Calculated properties

- stannite Cu2ZnGeTe4, +2.25% [001]/[100] shear strain: PET-OMAD-S (machine-learned potential) strain energy per atom 1.329 meV/atom, shear stress τ 0.697 GPa
- Nb2NiAl3 [R-3m, #166]: PBEsol DOS within ~0.2 eV of E_F 0.628 states/eV per atom, Voigt–Reuss–Hill shear modulus 112.6 GPa, VRH Young's modulus 276.3 GPa, C11 316.5 GPa, C12 72.17 GPa, C13 105.8 GPa